DFT results

BaZrP2O8 [P-3m1], P-site Ge (Ge_P), 1/6 substitution
functional: DFT-PBE
total spin moment m_s of the cell: 0.994 Bohr magnetons
largest atomic spin magnetic moment: 0.494 Bohr magnetons

Na2LiGa3S3Se3 [P31m]
functional: MACE-MPA-0 (machine-learned potential)
cell volume per atom: 20.0 Å³/atom

NbFeSb half-Heusler, (110) facet, thickness t = 8.4 Å
functional: DFT-r2SCAN
remark: doubtful
surface energy γ: 2.10 J/m²

SnGe2S5O [P1]
functional: DFT-PBEsol
formation energy per atom: -0.48 eV atom⁻¹